Task: estimate the r2SCAN result for Y3Pd2In (P4/mmm).
Answer: unscreened plasma energy of free electrons 4.95 eV, least unscreened plasma energy over polarisations 4.56 eV, lowest plasmon 11.43 eV, sunlight absorbed by an opaque piece 44 %, daylight through a 10 nm film 33 % and width of hyperbolic range 0.00 eV

Task: estimate the r2SCAN result for Sc3Zr2Bi3 (P63/mcm).
Answer: unscreened plasma energy of free electrons 2.88 eV, least unscreened plasma energy over polarisations 2.36 eV, lowest plasmon 16.19 eV, sunlight absorbed by an opaque piece 51 %, daylight through a 10 nm film 32 % and width of hyperbolic range 0.00 eV

Q: What does r2SCAN give for TiCu2Zn (F-43m)?
A: The unscreened plasma energy of free electrons is 3.75 eV, the lowest plasmon is 14.16 eV, the sunlight absorbed by an opaque piece is 48 %, the daylight through a 10 nm film is 32 % and the mean interband ε2 from 800 to 2500 nm is 29.

Task: estimate the r2SCAN result for TiTa2Sn (P4/mmm).
Answer: unscreened plasma energy of free electrons 3.88 eV, least unscreened plasma energy over polarisations 3.57 eV, lowest plasmon 18.93 eV, sunlight absorbed by an opaque piece 41 %, daylight through a 10 nm film 21 % and width of hyperbolic range 0.00 eV

Task: estimate the r2SCAN result for CuMg2Se3 (P63/mcm).
Answer: unscreened plasma energy of free electrons 3.23 eV, least unscreened plasma energy over polarisations 0.68 eV, lowest plasmon 1.83 eV, width of clear window above plasmon 0.00 eV, sunlight absorbed by an opaque piece 65 % and daylight through a 10 nm film 90 %

Q: What does r2SCAN give for Sc4Rh5Cu (P4/mmm)?
A: The unscreened plasma energy of free electrons is 4.39 eV, the least unscreened plasma energy over polarisations is 4.14 eV, the lowest plasmon is 10.70 eV, the plasmonic quality −ε1/ε2 at 633 nm is 0.30, the sunlight absorbed by an opaque piece is 41 % and the daylight through a 10 nm film is 37 %.

Task: estimate the r2SCAN result for Sc4GeAs2S (P2/m).
Answer: unscreened plasma energy of free electrons 2.36 eV, least unscreened plasma energy over polarisations 2.12 eV, lowest plasmon 17.54 eV, sunlight absorbed by an opaque piece 57 %, daylight through a 10 nm film 34 % and width of hyperbolic range 0.00 eV

Task: estimate the r2SCAN result for Fe2Co3 (C2/m).
Answer: unscreened plasma energy of free electrons 7.31 eV, least unscreened plasma energy over polarisations 7.21 eV, lowest plasmon 6.88 eV, plasmonic quality −ε1/ε2 at 633 nm 0.22, sunlight absorbed by an opaque piece 34 % and daylight through a 10 nm film 26 %